Crystal; Space group; Functional; Bulk modulus B [GPa]; measured
Ga2AlP2Sb; P3m1; GGA-PBE; 62; -
KRbCu2F6; Fm-3m; PET-OMat-S (machine-learned potential); 71; -
anti-Ruddlesden–Popper Ca₄As₂O; I4/mmm; PET-OMAD-S (machine-learned potential); 59; -
Rb₂MoO₄; Fd3̄m; PET-OMAD-S (machine-learned potential); 35; -
AlOF; Pmmn; PBE+D3(BJ); 71; -
MgCd4S5; R3m; MACE-MPA-0 (machine-learned potential); 52; -
W₂GeSi; P6̄m2; r2SCAN meta-GGA; 221; -
In2GaN3; P3m1; PET-OMAD-S (machine-learned potential); 142; -
hcp Pd; P6₃/mmc; PET-MAD-S 1.6 (machine-learned potential); 169; Pd (fcc, Fm-3m): bulk modulus = 193.1 GPa (298 K, derived from single-crystal elastic constants)
HfZrO₄; I4̄m2; GGA-PBEsol; 187; -
Ge₃Si₂C; P3m1; MACE-MPA-0 (machine-learned potential); 84; -
NaMgLaMoO₆; F4̄3m; PET-OMat-S+D3(BJ) (machine-learned potential); 145; -
Al; -; DFT-LDA; 85; bulk modulus = 77 GPa (fcc)
Hg₂SSe; P4̄m2; Stillinger-Weber (force field); 59; -
hcp Ag; -; MACE-MPA-0 (machine-learned potential); 80; Ag (Fm-3m): bulk modulus = 103 GPa (isotropic)
Hf₂Nb₂MoC₅; R3̄m; MACE-MPA-0 (machine-learned potential); 301; -
HfSiO₄; Cmmm; SevenNet-l3i5 (machine-learned potential); 242; -
InHfZr3AlN2; P3m1; SevenNet-0 (machine-learned potential); 138; -
AsAlO₃; R3m; SevenNet-l3i5+D3(BJ) (machine-learned potential); 117; -
Zr2CoCu; Pm; GGA-PBEsol; 148; -
Cs₂PbMgBr₆; P4/mmm; PET-OMat-S (machine-learned potential); 20; -
FeCoNi2; R-3m; PET-OMat-S (machine-learned potential); 171; -
MgZnSe2; P3m1; GGA-PBEsol; 56; -
LuYO₃; P3m1; GGA-PBE; 149; -